First-principles data

pristine AlN (10-10) facet, Si atom (in H4Si2; bonded to 2 H and Si, and to N of the surface; one of 2 alike) of reacted Si2H6 (split into H4Si2 (on N) and 2 × H (on Al)), coverage 1.08 per nm²; r2SCAN+rVV10 (remark: other products may be lower); min. Si-H bond distance: 1.48 Å; maximum bond distance r<sub>max</sub>(Si–H): 1.57 Å; Si–Si bond length: 2.38 Å; silicon–nitrogen bond distance to the surface: 1.73 Å; height along the surface normal, measured from the adsorbate-free slab's topmost heavy atom: 1.6 Å